When ordered Zr0.5Ti0.5O2 (P2_1/m) is calculated with SCAN, the hole mass (harmonic mean over directions) is 2.056 m_e.

We ran PBE+D3(BJ) on Al3PAs2 (P3m1) and found that its volume is 21.9 Å³/atom.

We ran r2SCAN on Na2VSi3O9 (R3) and found that its net magnetic moment is 0.07 μB/atom.

When the Ni-Pd compound Ni7Pd (Fm-3m) is calculated with r2SCAN, the elastic constant C44 is 128.6 GPa, the largest spin moment on one atom is 0.870 μB, the Poisson's ratio (Hill average) is 0.289, the longitudinal speed of sound in a polycrystal is 5.844 km/s, the transverse speed of sound in a polycrystal is 3.183 km/s and the elastic Debye temperature is 472.7 K.

We ran PET-OMat-S (machine-learned potential) on LiSbS2 (Pmmm) (remark: without LO-TO splitting) and found that its highest zone-center phonon frequency is 360 cm-1.

When the Ru-Co-Ga compound Ru3Co2Ga5 (R-3m) is calculated with SevenNet-0 (machine-learned potential) (remark: without LO-TO splitting), the highest zone-center phonon frequency is 226 cm-1.

When NbN (Fm-3m) is calculated with PW91, the mean Fermi velocity is 8.583 10⁵ m/s.

We ran SevenNet-l3i5 (machine-learned potential) on strontium copper oxide (SrCu2O3) (Cmmm) and found that its volume is 13.6 Å³/atom.